Calculated properties

| Compound | Space group | System | Method | Remark | Surface energy σ [J/m2] | observed |
|---|---|---|---|---|---|---|
| orthorhombic Si2CGe | Pmn21 | (100) surface plane, 3.4 Å film | DFT (PBEsol) | doubtful: it includes the strain energy of another functional's geometry | 1.0 | - |
| Fe3Al | Fm-3m | (110) surface, 4.1 Å film | DFT (PBE) | - | 2.1 | - |
| orthorhombic TiNiSi2 | Pmmn | (001) surface plane, 14.5 Å film | PET-OMat-S (machine-learned potential) | - | 1.0 | - |
| monteponite (CdO) | - | (001) surface plane, 9.4 Å film | DFT (PBEsol) | - | 0.7 | CdO (Fm-3m): mean surface energy 0.5 J/m² (rough surface enthalpy from heat of dissolution of powder, heat of solution calorimetry) |
| fcc Ni | - | (001) surface plane, 5.3 Å film | MEAM (force field) | - | 1.9 | Ni (Fm-3m): mean surface energy 1.9 J/m² (at high temperature, weighted wire creep) |
| orthorhombic ZrTiN | Pmn21 | (100) surface plane, 6.3 Å film | DFT (PBE) | doubtful: it includes the strain energy of another functional's geometry | 2.4 | - |
| monoclinic Ga6P3Sb2As | C2 | (100) surface plane, 6.1 Å film | PET-OMat-S+D3(BJ) (machine-learned potential) | - | 0.8 | - |
| beta-MgPd3 | - | (111) surface plane, 9.0 Å film | EAM (force field) | - | 1.0 | - |
| trigonal Ga3SbAs2 | P3m1 | (11-20) surface plane, 4.2 Å film | PBE+D3(BJ) | doubtful: it includes the strain energy of another functional's geometry | 0.6 | - |
| KMo3S3 | P63/m | (0001) surface, 6.6 Å film | PET-OMAD-S (machine-learned potential) | - | 1.0 | - |
| orthorhombic CSi2 | Imma | (110) surface plane, 7.6 Å film | DFT (PBEsol) | - | 1.5 | - |
| orthorhombic Ag3Sn | Pmmn | (100) surface plane, 7.2 Å film | revPBE | doubtful: it includes the strain energy of another functional's geometry | 0.4 | - |
| tetragonal LaRhGe3 | I4mm | (100) surface plane, 4.4 Å film | WC | - | 1.2 | - |
| HfTiSi2 | Pmn21 | (010) surface, 19.9 Å film | DFT (PBE) | doubtful: it includes the strain energy of another functional's geometry | 2.6 | - |
| tetragonal LaAlO3 | I4/mcm | (100) surface plane, 5.4 Å film | DFT (PBE) | - | 1.0 | - |
| monoclinic SiGe2N4 | P21/m | (010) surface plane, 7.6 Å film | PBEsol+D3 | doubtful: it includes the strain energy of another functional's geometry | 2.6 | - |
| orthorhombic PdNiGe2 | Pmn21 | (100) surface plane, 7.0 Å film | DFT (PBE) | doubtful: it includes the strain energy of another functional's geometry | 1.2 | - |
| hexagonal AlZr | P-6m2 | (11-20) surface plane, 10.8 Å film | vdW-DF | doubtful: it includes the strain energy of another functional's geometry | 1.2 | - |
| M-YTaO4 | C2/c | (010) surface, 5.5 Å film | BLYP | doubtful: it includes the strain energy of another functional's geometry | 1.1 | - |
| zinc-blende GaSb | F-43m | (110) surface, 4.3 Å film | DFT (PBE) | doubtful: it includes the strain energy of another functional's geometry | 0.4 | - |
| layered LiCoO2 | - | (11-20) surface plane, 8.4 Å film | DFT (PBE) | doubtful: it includes the strain energy of another functional's geometry | 2.1 | - |
| trigonal FeCoNi | P3m1 | (11-20) surface plane, 4.9 Å film | DFT (r2SCAN) | doubtful: it includes the strain energy of another functional's geometry | 2.4 | - |
| rhombohedral Pb4SnSeTe4 | R3m | (11-20) surface plane, 6.9 Å film | PET-OMAD-S (machine-learned potential) | - | 0.5 | - |
| Co3Au | Pm-3m | (111) surface, 6.3 Å film | MACE-MPA-0 (machine-learned potential) | - | 1.4 | - |